Calculated properties

With DFT-PBEsol, we obtain for wurtzite GaN alloyed with La at 8.33% of the cation sites ((0001) film at -1% biaxial strain, one quasi-random Ga44La4N48 cell) (remark: not checked against measurements) a static dielectric constant perpendicular to c at fixed strain of 11.52 and a static dielectric constant parallel to c at constant strain, ε_∥^S of 13.07. Calculations on an In atom (bonded to 5 O; 3.98 Å from the defect) at an O vacancy holding one H (charge -1; as H on metal; the missing O was bonded to 2 In, 1 Ga and 1 Zn; nearest metals In at 1.3 Å, In at 2.1 Å, Ga at 2.3 Å, Zn at 2.7 Å and Ga at 3.4 Å) in a-InGaZnO₄ cooled at a rate of 3 × 10¹² K/s with DFT (r2SCAN) (remark: such values missed their lab check, which had only other elements; a learned potential made the glass; metals trap two of the electrons, and in HSE06 such forms are almost never as stable as charge +1) yield a ¹¹⁵In quadrupole coupling C_Q (eQV_zz/h) of 362 MHz and a quadrupolar asymmetry parameter η_Q of 0.41. Calculations on CNH2 adsorbed on Al/Sc-terminated Al3Sc(111) with rev-vdW-DF2 yield a shortest C-Al distance (adsorbate C, surface Al) of 1.98 Å, a shortest C-Sc distance (adsorbate C, surface Sc) of 2.28 Å, a shortest N-Sc distance (adsorbate N, surface Sc) of 2.29 Å, a r(C–N) within the adsorbate of 1.42 Å and a r(N–H) within the adsorbate of 1.02 Å. Calculations on the gas-phase dissociative ionization e⁻ + InMe(iPr) → InMe + iPr⁺ + 2 e⁻ with PBE0-D3(BJ)//ωB97X-D3(BJ) (remark: not checked against measurements) yield an E_th (thermochemical, 0 K) of 8.07 eV. With B2GP-PLYP-D3(BJ)//ωB97X-D3(BJ), we obtain for the gas-phase dissociation YMe2(OH) → YMe(OH) + CH3 (remark: not checked against measurements) a bond strength (BDE, 0 K) of 2.67 eV. With ωB97M-V/SMD//B3LYP-D4, we obtain for the second intermediate in the aqueous cleavage of the Sb-O bond of Sb(OH)2-OSb(OH)2 (a cluster model of the native oxide of a III-V compound of Sb) by HF with H3O⁺ (3 further explicit waters, etchant at 1 mol/L, its parts already together, associative path; at this point: adduct) a Wiberg bond index of the Sb–O bond to the leaving group of 0.55, an IAO charge on the central Sb atom of 1.70 e, an IAO atomic charge on the departing O atom of -0.84 e and a Sb–F Wiberg index for the newly created bond of 0.41. Calculations on an isolated neutral V–Y atom pair (lowest electronic state found, classical scattering by the repulsive part of the potential, V striking Y at rest, by laboratory energy) with scalar-relativistic r2SCAN (remark: not checked against measurements) yield a nuclear stopping cross section at 157 eV of 282 eV Å², a nuclear stopping cross section at 472 eV of 530 eV Å², a nuclear stopping cross section at 1573 eV of 954 eV Å² and a nuclear stopping cross section at 4719 eV of 1420 eV Å². With r2SCAN+rVV10, we obtain for a Br atom (bonded to 3 Ru of the surface; one of 2 alike) of reacted Br2 (split into 2 × Br (on Ru)) on clean Ru(0001) surface (coverage 0.99 per nm²) (remark: other products may be lower) a shortest Br–Ru bond length to the surface of 2.59 Å, a maximum Br–Ru bond distance to the substrate of 2.60 Å and a height z (z = 0 at the top heavy atom of the adsorbate-free surface) of 2.1 Å. Calculations on wurtzite AlN:Mg,Hf (12.5 cation% Mg, 12.5 cation% Hf, substituted only in every second basal plane) (stress-free, Al36Mg6Hf6N48 cell, single domain) with DFT (r2SCAN) (remark: not checked against measurements) yield a stress-form piezoelectric constant (e33) of 1.70 C/m², a stress-form piezoelectric constant (e31) of -0.58 C/m², a stress-form piezoelectric constant (e15) of -0.33 C/m² and an effective piezoelectric stress coefficient e31,f of a clamped film of -1.25 C/m². With HSE06 on r2SCAN+rVV10 geometries, we obtain for Al-doped tetragonal (P42/nmc) Hf₀.₅Zr₀.₅O₂ with Al on 6.25% of cation sites and compensating vacancies on 1.56% of O sites (clamped to the polar phase's (111) plane at -1% biaxial strain, in its own lowest orientation, one quasi-random Hf15Zr15Al2O63 cell) (remark: the same calculation in r2SCAN+rVV10 missed its lab check; the tetragonal cell is distorted, and is tetragonal only on average) a relative energy (polar Pca2_1 film = 0) of 3.1 meV per formula unit. With B2GP-PLYP-D3(BJ)//ωB97X-D3(BJ), we obtain for gaseous Al(vinyl)Cl (name: chloro(vinyl)aluminium) (remark: not checked against measurements) a vertical IE of 7.84 eV, an ionization energy (adiabatic) of 6.94 eV, a vertical electron affinity (VEA) of 1.08 eV, an AEA of 1.59 eV and a VDE of the anion of 1.99 eV. Calculations on the reaction Li* + F* + Sn(acac)2(g) → Li vacancy + Li(acac)(g) + SnF(acac)(g) at a top Li atom (originally bonded to 5 F) on LiF(100) (1.18 nm² cell) with RPBE//r2SCAN+rVV10 (remark: r2SCAN+rVV10 missed its lab check on which materials etch) yield an overall reaction energy, normalised to the number of atoms removed of 2.02 eV. Calculations on the reaction O-H* + Si2H6 → O-SiH3* + SiH4 on amorphous SiO₂ with 4.1 OH/nm² (1.45 nm² cell, gas at 10 Pa) with transition-state theory on optB88-vdW//r2SCAN+rVV10 (remark: r2SCAN+rVV10 missed its lab check on sticking probabilities; a higher saddle may lie on the way; an unconfirmed saddle; one patch of a glass that a learned potential made; the slab has a lower form; with estimated vibrations) yield a log10 of the net turnover frequency in s⁻¹ at 150 °C, neglecting competing reactions of -14.2, a log10 of the net turnover frequency in s⁻¹ at 250 °C, neglecting competing reactions of -11.4, a log10 of the net turnover frequency in s⁻¹ at 350 °C, neglecting competing reactions of -9.5 and a log10 of the net turnover frequency in s⁻¹ at 450 °C, neglecting competing reactions of -8.2. Calculations on gaseous Mo(OMe)3 (name: trimethoxomolybdenum) with CCSD(T)//ωB97X-D3(BJ) (remark: not checked against measurements) yield a vertical IE of 7.61 eV, an AEA of 0.48 eV and a VDE of the anion of 0.56 eV. Calculations on an In atom (neighbours O at 2.09, 2.11, 2.18, 2.26 and 2.47 Å; H at 1.83 Å; nearest metal In at 3.09 Å; 1.83 Å from the defect) at an O vacancy holding two H (charge 0; as two H on metals; the missing O was bonded to 4 In; nearest metals In at 1.8 Å, In at 2.4 Å, In at 2.5 Å, In at 3.1 Å and In at 3.7 Å) in amorphous form of In₂O₃ with LAK on r2SCAN geometries (remark: such values missed their lab check, which had only other elements; a learned potential made the glass) yield a ¹¹⁵In quadrupole coupling C_Q (eQV_zz/h) of 268 MHz and a quadrupolar asymmetry parameter η_Q of 0.79. Calculations on an isolated Mo adatom on the bare TaC(100) surface with r2SCAN+rVV10 (remark: this method missed its lab check on barriers) yield a minimum activation energy for surface diffusion by hopping of 0.286 eV.